First-principles data

Zn incorporated on the In sublattice in SrInP (P3m1) (1 of 9 replaced) was studied in HSE06 hybrid DFT, where its calculated width of the largest electronic gap close to E_F equals 0.234 eV and its calculated gap between the highest occupied and lowest unoccupied levels equals 0.000 eV.

Te incorporated on the I sublattice in PbBrI (R-3m) (1 of 8 replaced) was studied in r²SCAN+rVV10, where its cell parameter a equals 4.452 Å, its ⟨d⟩ from the doped site to its 3 NNs equals 3.087 Å and its relative change in volume per atom equals -1.165 %.

Within HSE06 hybrid DFT, Ni incorporated on the Co sublattice in Ru3CoAl4 (P4/mmm) (1 of 4 replaced) is found to have a DOS near E_F (about ±0.4 eV) of 0.462 states/eV per atom.

A (110) slab of B1 neptunium monotelluride (6.5 Å thin film) was studied in r2SCAN meta-GGA, where its specific surface energy equals 0.56 J/m^2.

Within r²SCAN+D4, Bi2OS2 (P4/nmm) is found to have a strong optical absorption onset E_onset at 10 μm⁻¹ of 1.644 eV, a reflectance at 589 nm of 44.38 %, a refractive index at 589 nm of 4.290, an Im(ñ) at 589 nm of 1.695, a refractive index at 193 nm of 1.232 and an Im(ñ) at 193 nm of 2.208.

Sc5Ru4Rh (P4/mmm) was studied in DFT (PBEsol), where its ΔH_f equals -0.61 eV atom⁻¹.

A (11-20) slab of Mg4PtSi2 (R-3m) (11.0 Å thin film) was studied in r²SCAN+SOC, where its E_vac − E_F equals 3.97 eV.

Within rMS-RPBEl, Be incorporated on the Ni sublattice in CaF2-type nickel disilicide (1 of 8 replaced) is found to have a ΔE_sub of 2.14 eV.

Within vdW-DF3-opt2, a neutral C vacancy in Ta2CN (P-3m1) (32-atom cell, from the pure elements) (remark: doubtful: it includes the strain energy of another functional's geometry) is found to have an E_form of 1.82 eV.

A (111) film of Mg3Ga (thickness ≈ 12 Å, Al substituted for the outermost Ga) was studied in SCAN+rVV10, where its E_vac − E_F equals 3.82 eV.

Y4CN (Imma) was studied in DFT (PBEsol), where its DOS near E_F (about ±0.4 eV) equals 0.881 states/eV per atom, its VRH shear modulus G equals 43.29 GPa, its E_Hill equals 109.6 GPa, its Poisson's ratio (Voigt–Reuss–Hill average) equals 0.266, its v_L (polycrystal) equals 5.205 km s⁻¹ and its polycrystalline shear wave velocity equals 2.939 km s⁻¹.

Within HSE06 hybrid DFT, YLuGe2O7 (C2) (remark: doubtful: it includes the strain energy of another functional's geometry) is found to have a mixing energy relative to Lu2Ge2O7 and Y2Ge2O7 in the C2/m structure of -0.535 meV atom⁻¹.

Within PET-OMAD-S (machine-learned potential), SrScIn (P4/nmm) (remark: without LO-TO splitting) is found to have a highest phonon wavenumber at q = 0 (without LO–TO splitting) of 185 cm^-1.

Within N12, a (100) slab of AgCuAl2Te4 (I-42m) (12.1 Å thin film) is found to have an ionization potential (IP) of 4.81 eV.

A sheet of Hf2ZrTiS8 (Pm) (1 ML) was studied in rev-vdW-DF2, where its calculated band gap E_g equals 0.62 eV.

A neutral missing Sc atom in LaY2ScP4 (P2/m) (32-site supercell) was studied in r2SCAN meta-GGA, where its avg. 1NN radial relaxation around the defect (+ outward, − inward) equals 0.184 Å and its maximum atomic displacement in the host lattice equals 0.203 Å.

The (110) surface of CrIr2Zn (P4/mmm) (3.8 Å film) was studied in HSE06 hybrid DFT, where its DOS near E_F (about ±0.2 eV) equals 0.850 states/eV per atom.

The (100) surface of In8Sn3 (C2/m) (10.2 Å film) was studied in HSE06 hybrid DFT (remark: doubtful: it includes the strain energy of another functional's geometry), where its specific surface energy equals 0.38 J/m^2.

A (10-10) slab of Hf3RhAu2Al3 (P-62m) (5.8 Å thin film) was studied in vdW-DF-cx, where its DOS near E_F (about ±0.2 eV) equals 0.843 states/eV per atom.

A neutral Ir antisite on the Ga site (next to 6 Ga and 8 Ir) in HfIr6Ga5 (Immm) (relative to the pure elements, supercell of 24 atoms) was studied in DFT (PBEsol), where its E_form equals 1.46 eV.

Ni3Au4 (I4/mmm) was studied in DFT (PBEsol), where its DOS near E_F (about ±0.4 eV) equals 1.157 states/eV per atom, its spin polarization near E_F equals -26.76 % and its highest spin moment of any atom equals 0.505 Bohr magnetons.

Cr incorporated on the vanadium sublattice in WVS4 (P-3m1) (1 of 6 replaced) was studied in rVV10, where its ΔE_sub equals 0.81 eV.

NiAu5Cu6 (Cmmm) was studied in EAM (force field) (remark: without LO-TO splitting), where its highest phonon wavenumber at q = 0 (without LO–TO splitting) equals 208 cm^-1.

Within DFT-LDA, the (10-10) surface of IrNi5 (P-62m) (7.5 Å film) is found to have an E_vac − E_F of 4.76 eV.